First-principles data

According to HSE06+D3(BJ), C18H10Cl2O2Se2 in P-1, triclinic (remark: doubtful) has a hole conductivity effective mass (directional harmonic mean) of 5.471 m0.
According to RPA@r2SCAN, SrCaSe4 in Cmmm, orthorhombic (remark: doubtful: it includes the strain energy of another functional's geometry) has an energy relative to the C2/m ordering of 17.77 meV/atom.
According to HSE06+D3, C23H25NO4 in P-1, triclinic has a calculated energy gap of 2.64 eV.
At the PBEsol+DMFT level, SrFeN2 in Cmce, orthorhombic (+1.5% (100) biaxial strain) shows a calculated energy gap of 0.00 eV.
According to rVV10, C3H6N6O5 in P21/c has a lowest zone-center optical phonon frequency (negative if imaginary) of 35.58 cm-1.
At the SevenNet-l3i5 (machine-learned potential) level, Mn3Ga5 in Pmmm, orthorhombic shows an isotropic shear modulus μ (Hill approximation) of 21.98 GPa, a polycrystalline Young's modulus (Hill) of 59.53 GPa, a Poisson's ratio from the Hill-averaged bulk and shear moduli of 0.354, a longitudinal wave speed cL in a polycrystal of 3.598 km/s, an aggregate shear-wave velocity VS of 1.709 km/s and a Debye temperature (elastic) of 236.6 K.
According to PBEsol, CaOsCoC2 in I-4m2 has a compression modulus of 131 GPa.
At the WC level, Cu3NbSeTe3 in R3m, rhombohedral shows a hole conductivity effective mass (directional harmonic mean) of 0.360 m0.
At the rMS-RPBEl level, Sr2Pt2SiGe5 in Amm2, orthorhombic shows a density of states within about 0.2 eV of the Fermi energy of 0.316 states/eV per atom.
According to rVV10, CoSi4O10 in P4/ncc, tetragonal has a mean atomic volume of 13.2 Å3/atom.
At the r2SCAN+SOC level, Pd4Cd3Al in I4/mmm, tetragonal shows a mean atomic volume of 16.3 Å3/atom.
According to PBEsol, Cd2Hg3S2Te3 in Imm2, orthorhombic (at a pressure of 1.5 GPa) has a calculated energy gap of 0.00 eV.
At the AM05 level, MgMnIr2 in R-3m shows a net spin moment of 0.00 μB/atom.
According to r2SCAN, BaSr2Ca3O6 in C2, monoclinic has an effective mass of electrons of 0.46 m0.
At the rVV10 level, C7H5P in Pc, monoclinic (uniaxially strained by -0.5% along [010]) (remark: doubtful) shows a hole conductivity effective mass (directional harmonic mean) of 2.610 m0.
According to PBEsol+D3(BJ), CaCu2Al in P6_3/mmc, hexagonal has a density of states within about 0.2 eV of the Fermi energy of 0.443 states/eV per atom.